1. the aqueous cleavage of the Si-N bond of Si(OSiH3)2(NH2)-NHSiH3 (a cluster model of silicon oxynitride) by HF with H3O⁺, 3 further explicit waters, etchant at 1 mol/L, its parts already together, associative path: LC-ωPBE-D3(BJ)/SMD//B3LYP-D4 (remark: this method missed its lab check; probably overstates the barrier, as another protonated group would leave first; another path, with a much lower barrier, may be taken instead; ωB97M-V's Si-N barriers are far below those from measured etch rates) Gibbs free energy barrier at 25 °C (largest rise from the reactants or any preceding minimum) 36.6 kJ/mol, log10 of the reaction rate per bond in 1/s from the Eyring equation at 25 °C with the preassociated etchant complex at 1 M 6.4
2. oxidation of the Ge–Si bond in the SiGe cluster model GeH₃-SiH₃ by HO₂⁻ in water, 3 further explicit waters, etchant at 1 mol/L, multistep oxidation: DLPNO-CCSD(T)/CBS//B3LYP-D4 plus ωB97M-V/SMD solvation (remark: this method missed its lab check; ωB97M-V's barriers for Ge and SiGe are far above those from measured etch rates) Gibbs free energy barrier at 25 °C (largest rise from the reactants or any preceding minimum) 37.8 kJ/mol, log10 of the per-bond transition state theory rate in s⁻¹ at 25 °C in 1 M etchant 6.2